Calculated properties

Hf$_{4}$CoP (space group P4/mcc, no. 124) ([001] axis strained uniaxially by -0.75%) was studied in DFT-r2SCAN, where its D(E) averaged from about 0.4 eV below to about 0.4 eV above E$_{F}$ equals 0.842 states/eV per atom and its tension-positive uniaxial stress equals -1.472 GPa.
Fe$_{9}$Al$_{2}$Ga (space group C2/m, no. 12) (C2/m ordered phase) was studied in HSEsol (remark: doubtful: the cells may be in different spin or electronic states, so their differences needn't come from the stated change), where its D(E) averaged from about 0.4 eV below to about 0.4 eV above E$_{F}$ equals 0.359 states/eV per atom, its spin polarisation in the vicinity of the Fermi level equals -36.18 % and its highest spin moment of any atom equals 2.982 Bohr magnetons.